We ran r2SCAN on Be3HgTe4 (P-43m) and found that its maximum directional lattice thermal conductivity at room temperature from the Boltzmann transport equation with r2SCAN is 6.60 W/m-K and its r2SCAN gain in phonon thermal conductivity at room temperature with all elements monoisotopic is 4.0 %.

When Ta2Cr2C3 (R-3m) is calculated with r2SCAN, the largest atom-resolved magnetic moment is 1.99 μB, the magnetic polarization J is 0.00 T, the magnitude of the spin polarisation P at the Fermi energy is 0.00 % and the energy by which FM order is favored over the best competing order is -129 meV per magnetic atom.

We ran r2SCAN on the V3AlO9(10-1) surface (C2/c) and found that its specific surface energy is 0.58 J m-2.

We ran DD-r2SCANH with spin-orbit coupling on tetragonal barium titanate and found that its difference between the lowest direct and fundamental band gaps (E_dir − Eg) in DD-r2SCANH is 0.47 eV.

When Be2TeSe (I-42d) is calculated with r2SCAN with independent particles and HSE06's gap, where absorption reaches 1 per μm (remark: 1.19 eV above the gap), the optical absorption edge taken at α = 1 μm⁻¹ is 4.14 eV.

We ran r2SCAN with independent particles and PBE0's gap, at long wavelengths on yttrium hafnate pyrochlore (gap: own, wavelength: 589, thickness: 500) and found that its independent-particle refractive index in the long-wavelength limit is 1.939 and its long-wavelength birefringence in the independent-particle approximation is 0.000.

When CrMgBaF7 (P21/c) is calculated with r2SCAN+U, the compression modulus is 64 GPa.

We ran r2SCAN on tetragonal strontium molybdate and found that its ε∞ (r2SCAN) is 3.45.

We ran r2SCAN+rVV10 on GaLaTe2 (Cmcm) and found that its theoretical density is 5.87 g cm⁻³, its energy above the convex hull of competing phases is 50 meV per atom, its cohesive energy of the solid is 4.30 eV per atom and its total DOS at the Fermi energy is 0.08 per eV per atom.

We ran linear response in r2SCAN on In3Pd2Ba (Cmcm) and found that its electron-phonon interaction constant λ is 0.51.

When stannite GaZn2CuSe4 (I-42m) (temperature: 600, bands: hse06, carriers: holes, doping: 19) is calculated with AMSET without the carriers' screening of phonons (r2SCAN's bands fitted to HSE06's, without spin-orbit coupling), the AMSET-predicted Seebeck coefficient α at nh = 10¹⁹ cm⁻³ and T = 600 K is 474 μV K⁻¹, the maximum p-type power factor at 600 K from AMSET is 24.8 μW/(cm K²), the maximum p-type power factor along the best axis at 600 K from AMSET is 25.4 μW/(cm K²), the ratio of the maximum p-type power factor along the best axis to the worst-axis power factor at the same carrier concentration (AMSET, 600 K) is 1.1 and the maximum p-type thermoelectric figure of merit at 600 K (assumed κL) is 0.85.

We ran isotropic Eliashberg theory in r2SCAN on PdLa (Cmcm) and found that its isotropic Eliashberg Tc (r2SCAN, SOC-corrected where applicable) is 0.3 K.

When K3BAs2 (C2/c) (temperature: 100) is calculated with r2SCAN, the lattice thermal conductivity along the c axis at 100 K (BTE, r2SCAN) is 2.47 W/m-K.

When Fe3B2 (Cmmm) is calculated with r2SCAN, the volume is 9.0 Å^3/atom.

We ran r2SCAN on Pt2GeO6 (Pnnm) and found that its volume is 10.6 Å^3/atom.

We ran r2SCAN+rVV10 on Zn2SiSe4 (I-42m) and found that its compression modulus is 46 GPa.

We ran r2SCAN on Mg2GeO4 (Cmc21) (gap: HSE06, wavelength: 420, thickness: 500) and found that its calculated Kane energy EP of the lowest direct interband transition is 1.60 eV.

When Pb3La7O2 (Cmmm) is calculated with r2SCAN, the principal plasma energy ratio ħω_p,mid/ħω_p,max is 0.88, the solar absorptance of a flat surface is 46 %, the visible light transmittance of a film 200 nm thick is 0.00 %, the plasmonic FOM (−Re ε/Im ε) at 555 nm is 0.00, the optical reflectivity at a wavelength of 555 nm is 49 % and the polarization contrast in reflectance at 555 nm is 4 points.

We ran Boltzmann equation in r2SCAN+rVV10 on ZnInGaTe4 (I-4) and found that its ratio of coherence conductivity κc to total lattice thermal conductivity κL at room temperature (BTE with the r2SCAN functional) is 1.08 %, its highest-to-lowest directional ratio of lattice thermal conductivity κl at room temperature obtained by solving the BTE with r2SCAN force constants is 1.27, its lowest principal lattice thermal conductivity at room temperature from the phonon Boltzmann equation with r2SCAN force constants is 3.69 W/m-K, its mean relative phonon linewidth at room temperature (BTE, r2SCAN) is 0.95 % and its Tr(κL)/3 at room temperature from DFT (r2SCAN) and the Boltzmann transport equation is 4.34 W/m-K.

We ran r2SCAN on InZn3Y4 (R-3m) and found that its theoretical density is 5.84 g cm⁻³, its energy above the convex hull of competing phases is 17 meV per atom, its cohesive energy of the solid is 3.36 eV per atom and its total DOS at the Fermi energy is 0.87 per eV per atom.

When the In2ZnCu2S5(111) surface (C2221) is calculated with r2SCAN (remark: may be polar), the specific surface energy is 0.59 J m-2.

When Zn5AuPt6 (Immm) is calculated with r2SCAN, the shear modulus of elasticity is 62 GPa and the Young modulus is 167 GPa.

When WMgSrBaO6 (F-43m) is calculated with r2SCAN+rVV10, the magnetization M is 0.00 Bohr magnetons per atom.

We ran revTPSS on Pt3YSi (P4mm) and found that its theoretical density is 13.41 g cm⁻³ and its total DOS at the Fermi energy is 0.43 per eV per atom.